First-principles data

Q: What does DFT (r2SCAN) give for Ag₃CuNi₄Co₄Al₄ (Immm) (remark: doubtful: it includes the strain energy of another functional's geometry)?
A: The energy of mixing from AlCoNiCu and AlCoNiAg in the Pmmm structure is 1.829 meV/atom.

Task: estimate the DFT (r2SCAN) result for Al2Co2Ni2CuAg (Cmmm) (remark: doubtful: it includes the strain energy of another functional's geometry).
Answer: energy of mixing from AlCoNiCu and AlCoNiAg in the Pmmm structure 9.647 meV/atom